r2SCAN + a wind-force scattering model run on Re2Al (I4/mmm), single Al self-diffusion hop by the vacancy mechanism, jump vector (-1, 1, 0) in fractional coordinates, jump length 4.22 Å (remark: this method missed its lab check; its sign is often wrong in transition metals) finished: electron-wind coefficient K, the wind's effective charge times the resistivity (negative if pushed along the electron flow) (current along the jump) = 48 μΩ cm